DFT results

| crystal | space group | system | measured | method | result |
|---|---|---|---|---|---|
| Ga2CoFe4 | No. 166 | - | - | DFT (r2SCAN) | maximum local magnetic moment 2.69 μ_B; magnetization 1.57 T; magnitude of the spin polarisation P at the Fermi energy 43 %; magnetic energy difference ΔE = E_other − E_FM (lowest-energy other order) 81 meV per magnetic atom |
| NbTiCdAgO6 | No. 146 | - | - | hybrid DFT (HSE06) | ε_inf 5.24; frequency of the lowest Γ-point optical mode 77 cm^-1; highest zone-centre vibrational frequency including the LO shift 861 cm^-1 |
| Y3RuSe2 | Immm | (130) surface | - | DFT (r2SCAN) | E_vac − E_F 3.11 eV |
| α-ThSi2-type LaSi2 | - | - | density = 5.05 g/cm³ (α-ThSi2 type) | DFT (r2SCAN) | density ρ 4.93 g/cc; DOS at E_F 0.44 per eV per atom |
| BiInCsSb3(013) surface | No. 62 | - | - | r2SCAN+rVV10 | E_vac − E_F 3.64 eV |
| GaMgON | No. 29 | - | - | hybrid DFT (HSE06) | calculated E_g^dir 3.44 eV; density ρ 4.39 g/cc; decomposition energy (negative if stable) 121 meV atom⁻¹ |
| CrBiO3 | No. 161 | - | - | r2SCAN+U | calculated E_g^dir 2.79 eV |
| Ag2In2Te3S | C2 | (101) surface | - | r2SCAN+rVV10 | surface formation energy 0.42 J/m2 |
| IrRh8Ru2V | No. 25 | - | - | r2SCAN, for the best-conducting or the mean polarisation | ħω_p of the lowest plasmon (most conductive polarisation or polarisation average) 9.66 eV |
| C19H52Br | No. 25 | - | - | r2SCAN+rVV10 | net magnetization 0.00 μ_B/atom |
| InCdHgNaTe4 | No. 82 | temperature: 600, bands: hse06, carriers: holes, doping: 19 | - | phonons at Γ and the response to a field (r2SCAN) | static relative permittivity supplied to AMSET 13.3; polar phonon effective energy ħω_eff 11 meV |
| Na3BSe3(102) surface | No. 14 | - | - | DFT (r2SCAN) | surface formation energy 0.27 J/m2 |